First-principles data

[PBEsol] PdHfSi in Pnma, #62, (001) facet, 11.3-Å-thick slab: WF = 3.93 eV
[WC] AlSc₄N₅ in C2/m, #12, (110) facet, 8.8-Å-thick slab: conduction band minimum below the vacuum level = 2.55 eV
[TPSS] Al₂Sc₃N₅ in C2/m, #12 (remark: doubtful: it includes the strain energy of another functional's geometry): formation enthalpy = -1.63 eV/atom
[PBE] Ta₂HfC₃ in Immm, #71: formation enthalpy = -0.79 eV/atom
[PET-OMat-S+D3(BJ) (machine-learned potential)] Mg₂GeHfO₆ in R3, #146, bismuth substitutional on hafnium, on 1 of 4 sublattice sites: ΔE_sub = 7.96 eV
[PET-OMAD-S (machine-learned potential)] NaTl-type ZnLi, (111) facet, 14.0-Å-thick slab: surface formation energy = 0.74 J m⁻²
[r2SCAN] 3R-MoSe2 in R3m, sheet, 2 layers: directionally averaged hole effective mass (harmonic mean) = 1.217 mₑ
[PBE] SnPb₃SeTe₃ in P4/mmm, #123, antimony substitutional on lead (next to 1 Se and 5 Te), on 1 of 12 sublattice sites: calculated highest occupied to lowest unoccupied eigenvalue gap = 0.000 eV